First-principles data

clean (001) face of TiSi2 in the C54 structure, I atom (bonded to Ti of the surface; one of 4 alike) of reacted SiI4 (split into Si (on Si and Ti) and 4 × I (on Ti)), surface concentration Γ = 0.64 nm⁻² / r2SCAN ΔSCF on r2SCAN+rVV10 geometries (remark: not checked against measurements; the thin slab distorts; the surface is metastable, as it has a lower form; other products may be lower) / ΔBE(I 3d5/2) vs. I bonded to Si in SiI4(g) (adsorbate-free surface work function Φ added): -4.02 eV / I 3d5/2 BE shift, initial-state part (adsorbate-free surface WF added, reference: I bonded to Si in gas-phase SiI4): -1.67 eV / I 3d5/2 BE shift due to final-state effects, referenced to I bound to Si in SiI4 vapor (WF of the adsorbate-free surface added to the BE): -2.35 eV